Within r2SCAN meta-GGA, Zn3ScY (space group C2/m, no. 12) is found to have a partial DOS of Y 4d states at E_F per eV and Y atom of 0.61, a partial DOS of Sc 3d states at E_F per eV and Sc atom of 0.83 and a partial DOS of Zn 3d states at E_F per eV and Zn atom of 0.010. Within r2SCAN meta-GGA, Ti6FeN4 (space group Cmcm, no. 63) is found to have a partial DOS of Fe 3d states at E_F per eV and Fe atom of 0.73, a partial DOS of Ti 3d states at E_F per eV and Ti atom of 0.57 and a partial DOS of N 2p states at E_F per eV and N atom of 0.092. SrCa2Cu (space group Cmcm) was studied in r2SCAN meta-GGA, where its partial DOS of Sr 4d states at E_F per eV and Sr atom equals 0.96, its partial DOS of Ca 3d states at E_F per eV and Ca atom equals 0.61 and its partial DOS of Cu 3d states at E_F per eV and Cu atom equals 0.045. Pt2MgBa2 (space group Immm, no. 71) was studied in r2SCAN meta-GGA, where its partial DOS of Ba 5d states at E_F per eV and Ba atom equals 0.76 and its partial DOS of Pt 5d states at E_F per eV and Pt atom equals 0.17.